DFT results

r²SCAN+rVV10 gives sulphotsumoite (Bi<sub>3</sub>Te<sub>2</sub>S) a Bi–S nearest-neighbor distance of 2.78 Å, a NN Bi–Bi separation of 3.02 Å and a Bi–Te nearest-neighbor distance of 3.06 Å.
r²SCAN+rVV10 predicts that C9H6CoN6O2 (space group C2/m) has a C–H nearest-neighbor distance of 1.08 Å, a NN N–N separation of 1.15 Å, a C–O nearest-neighbor distance of 1.26 Å, a C–N nearest-neighbor distance of 1.31 Å, a NN C–C separation of 1.39 Å and a Co–O nearest-neighbor distance of 2.04 Å.
r²SCAN+rVV10 predicts that NaMgSb (space group P4/nmm) has a Mg–Sb nearest-neighbor distance of 2.88 Å and a Na–Sb nearest-neighbor distance of 3.15 Å.
r²SCAN predicts that HfZr<sub>4</sub>N<sub>5</sub> (space group I4/m) has a Hf–N nearest-neighbor distance of 2.25 Å and a Zr–N nearest-neighbor distance of 2.28 Å.
r²SCAN gives Sc4TeS2 (space group Cmcm) a Sc–S nearest-neighbor distance of 2.48 Å and a Sc–Te nearest-neighbor distance of 2.90 Å.
r²SCAN+rVV10 gives monoclinic SiAs (space group C2/m) a NN Si–Si separation of 2.33 Å and a Si–As nearest-neighbor distance of 2.37 Å.
r²SCAN predicts that Sc<sub>5</sub>SiSe<sub>4</sub> (space group I4/m) has a Sc–Si nearest-neighbor distance of 2.60 Å and a Sc–Se nearest-neighbor distance of 2.73 Å.
r²SCAN predicts that karrooite (magnesium dititanate) has a Ti–O nearest-neighbor distance of 1.80 Å and a Mg–O nearest-neighbor distance of 2.00 Å.
r²SCAN gives Zn(BF<sub>4</sub>)F (space group C2/c) a B–F nearest-neighbor distance of 1.40 Å and a Zn–F nearest-neighbor distance of 1.88 Å.
r²SCAN gives Ba<sub>2</sub>NiOsO<sub>6</sub> (space group Fm-3m) an Os–O nearest-neighbor distance of 1.93 Å, a Ni–O nearest-neighbor distance of 2.08 Å and a Ba–O nearest-neighbor distance of 2.84 Å.
r²SCAN+U predicts that quadruple perovskite SrCu<sub>3</sub>Fe<sub>4</sub>O<sub>12</sub> has a Cu–O nearest-neighbor distance of 1.85 Å, a Fe–O nearest-neighbor distance of 2.00 Å and a Sr–O nearest-neighbor distance of 2.65 Å.
r²SCAN+rVV10 gives ScPSe2S2 (space group P-1) a P–S nearest-neighbor distance of 2.06 Å, a P–Se nearest-neighbor distance of 2.16 Å and a Sc–S nearest-neighbor distance of 2.66 Å.